Calculated properties

## WReSSe3, sheet
DFT (PBE) results
remark: doubtful
work function: 4.07 eV

## V₂MoRu intermetallic (space group Fm3̄m, No. 225)
MACE-MPA-0 (machine-learned potential) results
lowest optical phonon at the zone centre (negative if imaginary): 185.7 cm⁻¹

## TaSiC2 (space group P3m1), P3m1 order with 38% unlike pairs
DFT (PBEsol) results
formation energy: 0.05 eV per atom

## Sn₃S₂Se₄ (space group C2/m, No. 12)
PBE0@PBE results
calculated smallest direct gap: 1.979 eV

## TaSbO₅ (space group I4mm, No. 107)
LDA+U results
lowest optical phonon at the zone centre (negative if imaginary): -167.2 cm⁻¹

## SnSi5C6 (space group P3m1)
DFT (PBE) results
electron effective mass: 0.41 electron masses

## Sr₃Si₂P₄ (space group C2/c, No. 15)
DFT (r2SCAN) results
hole mass (harmonic mean over directions): 1.348 m_e

## MnCoAl₂ intermetallic (space group P4/mmm, No. 123)
DFT (r2SCAN) results
calculated band gap: 0.00 eV

## HfZrP2I2, sheet
HSE06@PBE results
calculated smallest direct gap: 2.830 eV

## TiCa₂GeN₄ (space group I4̄, No. 82), uniaxial strain ∥ [100]: -2%
DFT (PBEsol) results
volume: 13.7 Å³ per atom

## bcc Fe (space group Im-3m)
DFT (PBEsol) results
magnetic moment: 2.20 μB per atom
observed: saturation moment per atom 2.2 μB (bulk)

## tin copper oxide Sn₂CuO₃ (space group P4/nmm, No. 129)
hybrid DFT (HSE06) results
calculated band gap: 0.00 eV

## wurtzite GaN (space group P63mc), +1.5% biaxial strain in the (0001) plane, other dimensions held
DFT (r2SCAN) results
energy relative to the unstrained cell: 8.160 meV/atom
mean in-plane stress, positive in tension: 7.396 GPa

## Mn₃Ni₉Ga₄ intermetallic (space group P4/mmm, No. 123), +0.8% (001) biaxial strain
DFT (PBE) results
volume: 12.1 Å³ per atom

## lithium bismuth niobium oxide Li₂BiNbO₆ (space group Fm3̄m, No. 225)
DFT (PBEsol) results
volume: 12.9 Å³ per atom

## Rb₂Te (dirubidium telluride) (space group P6₃/mmc, No. 194), in the K₂Te lattice
DFT-LDA results
calculated band gap: 1.85 eV
observed: unstrained Rb2Te (phase not stated): band gap 3.3 eV